Simulation summary

At the r2SCAN + dilute-defect thermodynamics level, Hf2Si (space group I4/mcm) (0.2 at.% excess Hf) (remark: this method missed its lab check on diffusion in compounds; a lower path may exist) shows a c-axis effective activation energy for diffusion mediated by Hf interstitials at 300 °C, E_f + Em of 7.04 eV.